Crystal & Case & Functional & Remark & Shortest Cl(adsorbate)-Ti(surface) bond length [Å] \\
\hline
GeCl$_{4}$/TiN(100), clean surface & non-dissociative adsorption, θ = 0.86 nm⁻² & vdW-DF2 & partly dissociated, with a bond stretched by over 18% & 2.57 \\